We ran r2SCAN+U on monoclinic MnCrF5 (space group C2/c, no. 15) and found that its E_f is -2.99 eV atom⁻¹.
When orthorhombic Cs2InBi (space group Ibca, no. 73) is calculated with r²SCAN, the E_f is -0.42 eV atom⁻¹.
When monoclinic Cs2InBSe5 (space group Cc, no. 9) is calculated with r²SCAN, the E_f is -0.85 eV atom⁻¹.
When Mn5P3N8 (space group P1) is calculated with r²SCAN, the E_f is -0.54 eV atom⁻¹.
When Tl2Cd2Te3 (space group P-4m2) is calculated with r²SCAN, the E_f is -0.43 eV atom⁻¹.
When orthorhombic RbTiI3 (space group Pnma, no. 62) is calculated with r2SCAN+U, the E_f is -1.30 eV atom⁻¹.
When Ta5Ni4P4 (space group I4/m) is calculated with r²SCAN, the E_f is -0.84 eV atom⁻¹.
We ran GGA-PBE on monoclinic LiMn2F6 (space group C2/c, no. 15) and found that its E_f is -2.52 eV atom⁻¹.
We ran r2SCAN+rVV10 on rhombohedral RbFeF3 (space group R-3m, no. 166) and found that its E_f is -2.69 eV atom⁻¹.
We ran r2SCAN+U on orthorhombic Ti6O11 (space group Amm2, no. 38) and found that its E_f is -3.21 eV atom⁻¹. Experiment gives Ti6O11 (P-1) a formation enthalpy of -5248.1 kJ/mol, or -3.1996 eV/atom (298 K).
We ran r²SCAN on hexagonal Y3IrAl5 (space group P-62m, no. 189) and found that its E_f is -0.73 eV atom⁻¹.
When hexagonal YRh3Si2 (space group P6/mmm, no. 191) is calculated with r²SCAN, the E_f is -1.08 eV atom⁻¹.
We ran r²SCAN on orthorhombic NaAlSn2S6 (space group Fdd2, no. 43) and found that its E_f is -0.81 eV atom⁻¹.
We ran r²SCAN on monoclinic Ni3RhGe3Sb (space group Pm, no. 6) and found that its E_f is -0.30 eV atom⁻¹.
We ran r²SCAN on orthorhombic YCd (space group Cmcm, no. 63) and found that its E_f is -0.34 eV atom⁻¹.
When KTl4AgS3 (space group Cm) is calculated with r2SCAN+rVV10, the E_f is -0.47 eV atom⁻¹.
We ran r²SCAN on triclinic Na2Ba2W3O12 (space group P1, no. 1) and found that its E_f is -2.59 eV atom⁻¹.
We ran r2SCAN+rVV10 on LiAuSe4 (space group P21/m) and found that its E_f is -0.39 eV atom⁻¹.
When tetragonal BiCuOS (space group P4/nmm, no. 129) is calculated with r²SCAN, the E_f is -0.76 eV atom⁻¹.
When orthorhombic Sr2CaAs4 (space group Fdd2, no. 43) is calculated with r²SCAN, the E_f is -1.13 eV atom⁻¹.
When monoclinic CsSbSe2 (space group C2/c, no. 15) is calculated with r2SCAN+rVV10, the E_f is -0.81 eV atom⁻¹.
When orthorhombic RbCuHfTe3 (space group Cmcm, no. 63) (nonmagnetic calculation) is calculated with GGA-PBE, the E_f is -0.76 eV atom⁻¹.
We ran r²SCAN on tetragonal ThMnSiO (space group P4/nmm, no. 129) and found that its E_f is -1.89 eV atom⁻¹.
We ran r2SCAN+rVV10 on monoclinic Mg2AlV2O6 (space group C2/m, no. 12) and found that its E_f is -2.83 eV atom⁻¹.